Computed values

LaRh5P2(103) slab (Immm, No. 71)
functional: DFT-r2SCAN
vacuum work function: 4.21 eV

Nb2VC2(101) slab (C2/m, No. 12)
functional: DFT-r2SCAN
vacuum work function: 3.60 eV

cubic perovskite BaMoO3(211) slab (Pm-3m, No. 221)
functional: r²SCAN+rVV10
vacuum work function: 3.35 eV

ZrTiAl(11-20) slab (P63/mmc, No. 194)
functional: DFT-r2SCAN
vacuum work function: 4.30 eV